Crystal & Symmetry & Case & Method & Remark & Result \\
\hline
Ba2CaZn2 & P4/mbm & - & DFT-r2SCAN & - & ω_p 2.33 eV; √⟨v_F²⟩ 3.30 ×10⁵ m/s; product of electrical resistivity ρ and carrier mean free path λ 32.6 ×10⁻¹⁶ Ω m²; min. plasma freq. 2.24 eV; maximum plasma frequency 2.49 eV; resistivity × MFP along the best axis 29.8 ×10⁻¹⁶ Ω m² \\
YAgAu2Zn2 & P-3m1 & - & DFT-r2SCAN & - & modulus of the gold nuclear quadrupole coupling e²Qq/h 247 MHz; highest NQR transition frequency for Au 123 MHz \\
PtIrRhV & Pmmm, no. 47 & - & DFT-r2SCAN & - & iridium electric field gradient (V_zz) -5.62 ×10²¹ V/m²; η of the EFG at Ir 0.23; modulus of the iridium nuclear quadrupole coupling e²Qq/h 111 MHz; highest NQR transition frequency for Ir 55.9 MHz; platinum electric field gradient (V_zz) 3.95 ×10²¹ V/m²; η of the EFG at Pt 0.71 \\
PdRh2Ba8 & C2/m, no. 12 & - & DFT-r2SCAN & - & electronic density of states at the Fermi level N(E_F) 0.65 per eV per atom; Sommerfeld constant without mass enhancement 16.8 mJ/(mol K²) \\
Ni4Co3Cr & I4/mmm, no. 139 & - & r²SCAN + SOC & - & MAE/V -0.0002 MJ/m³; magnetocrystalline anisotropy energy 0.00 meV per magnetic atom \\
amorphous Sb–Te–Se (13 at.% Sb, 49 at.% Te and 38 at.% Se) & - & - & r²SCAN with HSE06's shift & - & calculated Tauc optical gap 0.988 eV; refractive index n at λ = 1550 nm 3.650 \\
amorphous Sb–Te (52 at.% Sb and 48 at.% Te) & - & - & r²SCAN with HSE06's shift & a learned potential made the glass; this method failed a lab check: Tauc gap, between like materials & calculated Tauc optical gap 0.433 eV \\
Ga2Mg2S5 & P-3m1, no. 164 & - & r²SCAN + SOC & - & intrinsic S_aa(900 K) -765 μV K⁻¹; Seebeck coefficient along c at zero doping and T = 900 K -1034 μV K⁻¹ \\
Ni2KS2 & I4/mmm, no. 139 & - & DFT-r2SCAN & - & Curie transition temperature 396 K \\
PbFCl-type lanthanum oxychloride & - & at the r2SCAN geometry & G₀W₀@r²SCAN & - & calculated band gap 6.4 eV \\
Sn3Pt2NiYGd2 & Amm2, no. 38 & - & DFT-r2SCAN & - & platinum electric field gradient (V_zz) 30.4 ×10²¹ V/m²; η of the EFG at Pt 0.02 \\
Pt2Hf2Sc & P4/mbm, no. 127 & - & DFT-r2SCAN & - & hafnium electric field gradient (V_zz) 16.5 ×10²¹ V/m²; η of the EFG at Hf 0.34 \\
CrIr5 & Cmmm & - & r²SCAN + SOC & - & MAE/V 5.18 MJ/m³; magnetocrystalline anisotropy energy 2.7 meV per magnetic atom \\
HgPuS2O8 & C2/m, no. 12 & - & r²SCAN+rVV10 & - & mercury electric field gradient (V_zz) 5.10 ×10²¹ V/m²; η of the EFG at Hg 0.43; modulus of the mercury nuclear quadrupole coupling e²Qq/h 47.7 MHz; highest NQR transition frequency for Hg 24.6 MHz \\
amorphous GaO (atomic ratio Ga:O = 40:60) & - & interstitial Ag atom & DFT-HSE06 & this method missed its lab check; a learned potential made the glass; only 2 of 6 sites gave a value & trap level σ over sites (vertical transition +3 → +2, energies from E_v) 0.22 eV \\
Ir2Sc6O & P21/c, no. 14 & - & DFT-r2SCAN & - & iridium electric field gradient (V_zz) -19.0 ×10²¹ V/m²; η of the EFG at Ir 0.68; modulus of the iridium nuclear quadrupole coupling e²Qq/h 375 MHz; highest NQR transition frequency for Ir 201 MHz \\
AuPt9Mn2 & P4/mmm, no. 123 & - & r²SCAN + SOC & - & MAE/V -0.12 MJ/m³; magnetocrystalline anisotropy energy -0.068 meV per magnetic atom \\
keutschite (Cu2AgAsS4) & - & - & HSE06 + SOC & - & Seebeck coefficient along c at zero doping and T = 600 K -130 μV K⁻¹ \\
Zr3Sr2O8 & C2/m, no. 12 & substitutional Ni impurity at the Zr site, Wyckoff site 4h, x = 0, y = 0.26, z = 0.5, growth conditions giving the lowest defect formation energy & r²SCAN with HSE06 band edges & further charges may be stable & E_form (E_F at midgap) 0.88 eV \\
Mg2ZnRuO6 & R3 & - & DFT-r2SCAN & - & single-axis rms displacement u_rms (Mg, 0 K) 0.051 Å; single-axis rms displacement u_rms (Zn, 0 K) 0.044 Å; single-axis rms displacement u_rms (Ru, 0 K) 0.031 Å; single-axis rms displacement u_rms (O, 0 K) 0.055 Å \\
Co2CaAsN & Cmcm, no. 63 & - & r²SCAN + SOC & - & MAE/V 0.0041 MJ/m³; magnetocrystalline anisotropy energy 0.0009 meV per magnetic atom \\
ZnBa2Si2O7 & C2/c, no. 15 & substitutional Mn impurity at the Zn site, in the growth regime where the defect forms most readily & r²SCAN with HSE06 band edges & further charges may be stable & E_form (E_F at midgap) 0.08 eV \\
Au2VTi5 & P-4m2, no. 115 & - & DFT-r2SCAN & - & gold electric field gradient (V_zz) 3.79 ×10²¹ V/m²; η of the EFG at Au 0.33 \\
orthorhombic dicalcium silicide & - & Si self-interstitial & DFT-HSE06 & - & (+2/+1) double donor level above the valence band 0.01 eV; (+2/+1) double donor level below the conduction band 0.70 eV; (+1/0) donor level above the valence band 0.38 eV; donor ionization energy (+1/0) 0.33 eV \\
VRuSe4 & P1, no. 1 & - & DFT-HSE06 & - & calculated band gap 0.2 eV \\
Cu2MgO4 & I41/amd & - & DFT-r2SCAN & - & hole Fröhlich coupling constant 2.57; hole polaron stabilization energy 147 meV \\
monoclinic TaSe3(001)/cubic Y3Al5O12(110) junction & - & - & r²SCAN+rVV10 & - & interfacial dipole energy 1.22 eV \\
cubic CuBr(100)/tetragonal ZnSnAs2(100) heterointerface, coincidence cell 3 & - & - & r²SCAN+rVV10 with HSE06 band edges & not checked against measurements & ΔE_v (CuBr relative to ZnSnAs2) -0.27 eV; ΔE_c (CuBr relative to ZnSnAs2) 1.27 eV \\
GaPt6Pd2 & P42/mnm, no. 136 & - & DFT-r2SCAN & - & η of the EFG at Pd 0.55 \\
IrCaCl6 & C2/m, no. 12 & - & r²SCAN+rVV10 & - & absolute value of the spin moment μ_S at the Ir site (SOC included) 0.28 μB \\
C14H12FNO2 & Pc, no. 7 & - & r²SCAN+rVV10 shifted to the HSE06 gap & - & Abbe number (ν_d) 11 \\
Pt6VHf & P4/mmm, no. 123 & - & DFT-r2SCAN & - & hafnium electric field gradient (V_zz) -0.92 ×10²¹ V/m²; modulus of the hafnium nuclear quadrupole coupling e²Qq/h 75.0 MHz; highest NQR transition frequency for Hf 16.1 MHz \\